Computed values

MgZn3S4 (P-43m), As substituting for S, 1 in 16 by PBE0-1/3 → calculated ε(lowest unoccupied) − ε(highest occupied) 2.459 eV, total spin magnetic moment of the cell 1 μB, largest local spin magnetic moment μ_spin 0.344 μB
laitakarite (Bi4Se3) (R-3m), Ag substituting for Bi (6-fold site), 6.25% Ag by rVV10 → calculated ε(lowest unoccupied) − ε(highest occupied) 0.000 eV
La2FeAlO6 (C2/m) by r²SCANh → calculated ε(lowest unoccupied) − ε(highest occupied) 2.940 eV, largest local spin magnetic moment μ_spin 4.171 μB
CaGeO3 wollastonite, Ag_Ca center (site 3 of 3), 1 out of 6 by DD-RSH-CAM → calculated ε(lowest unoccupied) − ε(highest occupied) 4.509 eV, total spin magnetic moment of the cell 1 μB, largest local spin magnetic moment μ_spin 0.608 μB
tetragonal Rb2KTeH (P4/mmm, #123), As_Te center, 1 out of 8 by HISS → calculated ε(lowest unoccupied) − ε(highest occupied) 1.565 eV, total spin magnetic moment of the cell 1 μB, largest local spin magnetic moment μ_spin 0.787 μB
monoclinic Pb3Sn2S5 (C2/m, #12) by DFT-r2SCAN → calculated ε(lowest unoccupied) − ε(highest occupied) 0.130 eV
triclinic Sn4GeSSe9 (P1, #1), neutral Se_i center, 30 atoms per supercell by HSE06+D3(BJ) → calculated ε(lowest unoccupied) − ε(highest occupied) 0.000 eV
Ta3Al2C (P4132), Tl substituting for Al, 1 in 16 by DFT-HSE06 → calculated ε(lowest unoccupied) − ε(highest occupied) 0.000 eV
YSc3C2S2 (P3m1), neutral C interstitial, 32-atom cell by DFT-HSE06 → calculated ε(lowest unoccupied) − ε(highest occupied) 0.000 eV
Cs2GeClBr5 (I4mm), Sn substituting for Ge, 1 in 4 by RS-DDH → calculated ε(lowest unoccupied) − ε(highest occupied) 3.109 eV
monoclinic Cd4SnGeO8 (C2/m, #12) by DFT (LDA) → calculated ε(lowest unoccupied) − ε(highest occupied) 0.099 eV
trigonal Se (P3121, #152), Ge_Se center, 5.56% Ge doping by DFT-HSE06 → calculated ε(lowest unoccupied) − ε(highest occupied) 0.000 eV
tetragonal MgCr2Te4 (I41/amd, #141), Zn_Cr center, 1 out of 8 by optB86b-vdW+U (remark: doubtful: the moment doesn't fit the electron count, so bands are partly filled on this k-mesh) → calculated ε(lowest unoccupied) − ε(highest occupied) 0.000 eV
Ir3In7 (Im-3m) by DFT (LDA) → calculated ε(lowest unoccupied) − ε(highest occupied) 0.000 eV
In2AsSb (Cm) by HISS+SOC (remark: doubtful: the k-mesh, or the interpolation on it, may be too coarse) → calculated ε(lowest unoccupied) − ε(highest occupied) 0.098 eV
trigonal InAl4BAs6 (P3m1, #156), S_As center (site 4 of 6), 1 out of 24 by SOGGA → calculated ε(lowest unoccupied) − ε(highest occupied) 0.000 eV